DFT (r2SCAN) run on rhombohedral Mg2AgZn3 (No. 166) finished: near-Fermi-level density of states (DOS, window half-width ≈ 0.2 eV) = 0.252 states/eV per atom